Mg2Cd3SeS4 [Cm]
functional: DFT (PBEsol)
speed of sound (longitudinal, polycrystalline): 4.465 km/s
polycrystalline shear wave velocity: 2.063 km/s
Debye temperature from elastic wave velocities: 238.3 K

Ti3MoCo2 [Fmm2, no. 42]
functional: DFT (PBEsol)
speed of sound (longitudinal, polycrystalline): 5.781 km/s
polycrystalline shear wave velocity: 2.319 km/s
Debye temperature from elastic wave velocities: 325.4 K

LiZrIrSn [F-43m, no. 216]
functional: PET-MAD-S 1.6 (machine-learned potential)
speed of sound (longitudinal, polycrystalline): 4.513 km/s
polycrystalline shear wave velocity: 2.336 km/s
Debye temperature from elastic wave velocities: 303.2 K

Fe4AsP [Imma]
functional: DFT (PBEsol)
remark: not the ground state; doubtful: it relaxed to a cell whose proportions differ from the given one's by over 8%
speed of sound (longitudinal, polycrystalline): 5.816 km/s
polycrystalline shear wave velocity: 2.718 km/s
Debye temperature from elastic wave velocities: 404.1 K

Nb6C2ON3 [Cm]
functional: DFT (PBEsol)
speed of sound (longitudinal, polycrystalline): 8.116 km/s
polycrystalline shear wave velocity: 4.633 km/s
Debye temperature from elastic wave velocities: 679.6 K

Al4P2AsSb [Pmm2]
functional: DFT (PBEsol)
speed of sound (longitudinal, polycrystalline): 6.150 km/s
polycrystalline shear wave velocity: 3.433 km/s
Debye temperature from elastic wave velocities: 399.8 K

TaIrGe [F-43m, no. 216]
functional: SevenNet-l3i5 (machine-learned potential)
speed of sound (longitudinal, polycrystalline): 4.117 km/s
polycrystalline shear wave velocity: 1.667 km/s
Debye temperature from elastic wave velocities: 213.7 K

MgPd2As [Fm-3m, no. 225]
functional: PET-OMAD-S (machine-learned potential)
speed of sound (longitudinal, polycrystalline): 4.131 km/s
polycrystalline shear wave velocity: 1.390 km/s
Debye temperature from elastic wave velocities: 189.2 K

TiRuTe [F-43m, no. 216]
functional: PET-OMAD-S (machine-learned potential)
speed of sound (longitudinal, polycrystalline): 4.410 km/s
polycrystalline shear wave velocity: 1.811 km/s
Debye temperature from elastic wave velocities: 230.0 K

Nb5VIn2 [I4/mmm]
functional: hybrid DFT (HSE06)
speed of sound (longitudinal, polycrystalline): 5.165 km/s
polycrystalline shear wave velocity: 2.550 km/s
Debye temperature from elastic wave velocities: 324.3 K

MgCd2ZnSe4 [Cm, no. 8]
functional: DFT (PBEsol)
speed of sound (longitudinal, polycrystalline): 3.873 km/s
polycrystalline shear wave velocity: 1.835 km/s
Debye temperature from elastic wave velocities: 207.1 K

B1 KBr
functional: DFT (r2SCAN)
speed of sound (longitudinal, polycrystalline): 3.175 km/s
polycrystalline shear wave velocity: 1.779 km/s
Debye temperature from elastic wave velocities: 178.4 K
experiment: longitudinal speed of sound = 3.051 km/s (rock salt, single crystal, 300 K, Hill average of single-crystal constants, ultrasonic pulse), transverse speed of sound = 1.696 km/s (rock salt, single crystal, 300 K, Hill average of single-crystal constants, ultrasonic pulse), Debye temperature = 174 K (near absolute zero)

Co4Al3Ge [Pmmm, no. 47]
functional: DFT (PBEsol)
speed of sound (longitudinal, polycrystalline): 6.659 km/s
polycrystalline shear wave velocity: 3.575 km/s
Debye temperature from elastic wave velocities: 528.7 K

Al3P2As [C222, no. 21]
functional: DFT (PBEsol)
speed of sound (longitudinal, polycrystalline): 7.024 km/s
polycrystalline shear wave velocity: 3.921 km/s
Debye temperature from elastic wave velocities: 469.2 K

Ba4Bi3SbO10 [P1]
functional: DFT (PBEsol)
speed of sound (longitudinal, polycrystalline): 3.322 km/s
polycrystalline shear wave velocity: 1.811 km/s
Debye temperature from elastic wave velocities: 229.0 K

Ti4Ta4CrMo [P-1, no. 2]
functional: DFT (PBEsol)
speed of sound (longitudinal, polycrystalline): 4.744 km/s
polycrystalline shear wave velocity: 2.261 km/s
Debye temperature from elastic wave velocities: 299.2 K

PtZnIn [F-43m, no. 216]
functional: PET-OMAD-S (machine-learned potential)
speed of sound (longitudinal, polycrystalline): 3.436 km/s
polycrystalline shear wave velocity: 1.294 km/s
Debye temperature from elastic wave velocities: 162.7 K

Ba2Rh2Si5Ge [Amm2]
functional: DFT (PBEsol)
speed of sound (longitudinal, polycrystalline): 5.256 km/s
polycrystalline shear wave velocity: 2.904 km/s
Debye temperature from elastic wave velocities: 360.4 K

NbPtNi4 [F-43m]
functional: PET-OMat-S (machine-learned potential)
speed of sound (longitudinal, polycrystalline): 5.644 km/s
polycrystalline shear wave velocity: 3.061 km/s
Debye temperature from elastic wave velocities: 438.4 K

AlNi4Sb [F-43m, no. 216]
functional: PET-OMat-S (machine-learned potential)
speed of sound (longitudinal, polycrystalline): 4.876 km/s
polycrystalline shear wave velocity: 2.030 km/s
Debye temperature from elastic wave velocities: 289.1 K

Sc2NiZnSi2 [Pmm2]
functional: DFT (PBEsol)
remark: doubtful: it relaxed to a cell whose proportions differ from the given one's by over 8%
speed of sound (longitudinal, polycrystalline): 6.664 km/s
polycrystalline shear wave velocity: 3.963 km/s
Debye temperature from elastic wave velocities: 525.8 K

Ga3BP3Sb [Amm2]
functional: DFT (PBEsol)
speed of sound (longitudinal, polycrystalline): 5.919 km/s
polycrystalline shear wave velocity: 3.498 km/s
Debye temperature from elastic wave velocities: 428.5 K

SnZrICl5 [P1, no. 1]
functional: DFT (PBEsol)
speed of sound (longitudinal, polycrystalline): 2.479 km/s
polycrystalline shear wave velocity: 1.427 km/s
Debye temperature from elastic wave velocities: 151.8 K

Cu4Zn2Si2Se5S3 [P1]
functional: DFT (PBEsol)
speed of sound (longitudinal, polycrystalline): 4.964 km/s
polycrystalline shear wave velocity: 2.566 km/s
Debye temperature from elastic wave velocities: 317.8 K

InCuSn [F-43m, no. 216]
functional: PET-OMat-S (machine-learned potential)
speed of sound (longitudinal, polycrystalline): 3.424 km/s
polycrystalline shear wave velocity: 1.587 km/s
Debye temperature from elastic wave velocities: 190.0 K

MgY2Al [Fm-3m, no. 225]
functional: PET-OMAD-S (machine-learned potential)
speed of sound (longitudinal, polycrystalline): 4.832 km/s
polycrystalline shear wave velocity: 2.795 km/s
Debye temperature from elastic wave velocities: 319.2 K

MoWRh4Cu2 [Cmmm, no. 65]
functional: DFT (PBEsol)
remark: doubtful: it relaxed to a cell whose proportions differ from the given one's by over 8%
speed of sound (longitudinal, polycrystalline): 5.841 km/s
polycrystalline shear wave velocity: 3.008 km/s
Debye temperature from elastic wave velocities: 421.9 K

NaCl-type CsF
functional: DFT (r2SCAN)
speed of sound (longitudinal, polycrystalline): 2.961 km/s
polycrystalline shear wave velocity: 1.529 km/s
Debye temperature from elastic wave velocities: 169.5 K
experiment: Debye temperature = 245 K

Ag2B2SeS3 [P1, no. 1]
functional: DFT (PBEsol)
speed of sound (longitudinal, polycrystalline): 3.426 km/s
polycrystalline shear wave velocity: 1.892 km/s
Debye temperature from elastic wave velocities: 232.3 K

RhNiAg4 [Pmmm, no. 47]
functional: DFT (PBEsol)
speed of sound (longitudinal, polycrystalline): 4.442 km/s
polycrystalline shear wave velocity: 2.075 km/s
Debye temperature from elastic wave velocities: 281.6 K

Ti8ZnPt3 [C2/m, no. 12]
functional: DFT (PBEsol)
speed of sound (longitudinal, polycrystalline): 5.316 km/s
polycrystalline shear wave velocity: 2.813 km/s
Debye temperature from elastic wave velocities: 375.3 K

Ti6PdPb [Pm-3, no. 200]
functional: PET-OMAD-S (machine-learned potential)
speed of sound (longitudinal, polycrystalline): 5.053 km/s
polycrystalline shear wave velocity: 2.634 km/s
Debye temperature from elastic wave velocities: 343.8 K